Crystal	Symmetry	Theory	K0 [GPa]
InGaSTe	Pmn21	PET-OMAD-S (machine-learned potential)	29
Cu3Co2IrMoW	Pm	PET-OMat-S (machine-learned potential)	208